Computed values

With r2SCAN+rVV10, we obtain for an S vacancy with added F near the interface of amorphous SiO2 on monolayer MoS2 (1.5 Å into the monolayer MoS2 from interface 1) (remark: one site in one model; shallow levels aren't counted) a q_stable at EF = EV(monolayer MoS2) of 1 e and a charge state with the lowest formation energy for EF at the CBM of ML MoS2 of -1 e. With HSE06+D3(BJ), we obtain for interstitial O near the interface of amorphous HfO2 on monolayer MoS2 (3.7 Å into the amorphous HfO2 from interface 2, bonded to 1 Hf + 1 O at charge +1, bonded to 3 Hf at charge -2) (remark: one site in one model; shallow levels aren't counted; the defect moves or rebonds away from this site; its depth differs with its charge) a q_stable at EF = EV(monolayer MoS2) of 0.00 e and a charge state with the lowest formation energy for EF at the CBM of ML MoS2 of -2 e. Calculations on an S vacancy near the a-Al2O3/monolayer-MoS2 interface (1.5 Å deep in single-layer MoS2 (interface 1), Mo-coordinated site, CN = 3) with HISS (remark: one site in one model; shallow levels aren't counted; a broken-symmetry spin state) yield a q_stable at EF = EV(monolayer MoS2) of 1 e and a charge state with the lowest formation energy for EF at the CBM of ML MoS2 of -2 e.